DFT results

* monoclinic HfO2(001) on amorphous SiO2, O vacancy with 2 La in place of 2 Hf beside it (charge 0; 0.9 Å into the monoclinic HfO2 from the interface; nearest its centre are La at 1.9 Å, La at 2.0 Å and O at 2.1 Å) in a stack: PBEsol on HSE06 geometries (remark: atoms' shifts narrowly missed their lab check; one small model of the interface; includes a wider rearrangement of the stack) initial-state O 1s XPS shift produced by the defect at a single atomic site 2.1 Å from its center 0.18 eV, initial-state O 1s XPS shift produced by the defect at a single atomic site 2.5 Å from its center -0.80 eV, initial-state O 1s BE shift due to the defect for the atom with the lower of 2 distinct values 2.8 Å from its center -0.36 eV, defect-induced ΔEB(O 1s) (initial state, one atom 2.8 Å from the defect center, higher of 2 distinct values there) 0.31 eV, initial-state O 1s BE shift due to the defect for the atom with the lower of 2 distinct values 2.9 Å from its center -0.35 eV, defect-induced ΔEB(O 1s) (initial state, one atom 2.9 Å from the defect center, higher of 2 distinct values there) 0.33 eV
* amorphous HfO2 capacitor with TiN(001) electrodes and 5.2 excess O atoms per nm², O vacancy (4.2 Å into the amorphous HfO2 from the electrode's outer plane; nearest its centre are O at 2.0 Å, Hf at 2.1 Å and O at 2.2 Å) in a stack: PBEsol on r2SCAN geometries (remark: atoms' shifts narrowly missed their lab check; one small model of the interface; the stack has a lower, rebuilt form; includes a wider rearrangement of the stack) initial-state O 1s XPS shift produced by the defect at a single atomic site 2.0 Å from its center -0.13 eV, initial-state Hf 4f XPS shift produced by the defect at a single atomic site 2.1 Å from its center 0.33 eV, initial-state O 1s XPS shift produced by the defect at a single atomic site 2.2 Å from its center 0.85 eV, initial-state Hf 4f XPS shift produced by the defect at a single atomic site 2.6 Å from its center 0.09 eV, initial-state O 1s XPS shift produced by the defect at a single atomic site 2.7 Å from its center 0.16 eV, initial-state O 1s XPS shift produced by the defect at a single atomic site 2.8 Å from its center -0.18 eV
* Si(001) with an overlayer of SiO2 (model 4), Si dangling bond (backed by three Si, a model of the Pb1 centre) (charge 0; spin moment 1 μB; 0.8 Å into the Si from the interface; nearest its centre are Si at 0.0 Å, Si at 2.4 Å and Si at 2.4 Å) in a stack: PBEsol on HSE06 geometries (remark: atoms' shifts narrowly missed their lab check; one small model of the interface) initial-state O 1s XPS shift produced by the defect at a single atomic site 4.1 Å from its center -0.02 eV
* nitrided SiO2 on the polar faces of 4H-SiC, interstitial O (charge 0; 0.5 Å into the 4H-SiC from the interface at the C face (000-1) of 4H-SiC; nearest its centre are O at 0.0 Å, C at 1.4 Å and Si at 1.6 Å) in a stack: PBEsol on HSE06 geometries (remark: atoms' shifts narrowly missed their lab check; one small model of the interface; a lower structure may be missing) initial-state O 1s XPS shift produced by the defect at a single atomic site 2.7 Å from its center -0.11 eV, initial-state Si 2p XPS shift produced by the defect at a single atomic site 2.7 Å from its center -0.13 eV, initial-state Si 2p XPS shift produced by the defect at a single atomic site 2.8 Å from its center 0.04 eV, initial-state C 1s XPS shift produced by the defect at a single atomic site 2.9 Å from its center 0.16 eV, initial-state C 1s XPS shift produced by the defect at a single atomic site 3.0 Å from its center 0.25 eV, initial-state Si 2p XPS shift produced by the defect at a single atomic site 3.0 Å from its center 0.15 eV
* amorphous InGaZnO4 with an amorphous SiO2 overlayer (model #2), N on O's site with added H (charge +4; spin moment 2 μB; 2.6 Å into the amorphous InGaZnO4 from the interface; nearest its centre are O at 1.5 Å, H at 1.6 Å and N at 1.6 Å) in a stack: PBEsol on HSE06 geometries (remark: atoms' shifts narrowly missed their lab check; one small model of the interface; includes a wider rearrangement of the stack) initial-state O 1s XPS shift produced by the defect at a single atomic site 1.5 Å from its center 3.62 eV, initial-state Zn 2p XPS shift produced by the defect at a single atomic site 1.7 Å from its center 1.55 eV, initial-state O 1s XPS shift produced by the defect at a single atomic site 2.0 Å from its center 0.81 eV, initial-state O 1s XPS shift produced by the defect at a single atomic site 2.2 Å from its center 1.57 eV, initial-state O 1s XPS shift produced by the defect at a single atomic site 2.9 Å from its center 0.20 eV, initial-state O 1s XPS shift produced by the defect at a single atomic site 3.1 Å from its center 0.82 eV